When P substituting for O (3-fold site) in Mg2BiAsO6 (Cmcm) (8.33% P) is calculated with r2SCAN meta-GGA (remark: doubtful: the k-mesh, or the interpolation on it, may be too coarse), the net spin magnetic moment per cell is 0.500 μ_B and the maximum spin magnetic moment on a single atom is 0.203 μ_B.
When a Sb dopant on a Ge site (SbGe) in tetragonal Zr2TiGeO8 (I-4) (sublattice concentration 1/4) is calculated with r2SCAN+rVV10, the net spin magnetic moment per cell is 1 μ_B and the maximum spin magnetic moment on a single atom is 0.169 μ_B.